Computed values

* MgZnSeS (P3m1): r²SCAN mean Bader basin volume (Mg) 6.4 Å³, mean Bader basin volume (Zn) 14.3 Å³, mean Bader basin volume (Se) 38.7 Å³, mean Bader basin volume (S) 31.7 Å³